Simulation summary

[r2SCAN+rVV10] zinc-blende cadmium telluride, substitutional Ir on the Cd site (remark: this charge state isn't settled): minimum Ir–Te interatomic distance in charge state +1 = 2.58 Å, Ir displacement from the ideal lattice site, charge state +1 = 0.26 Å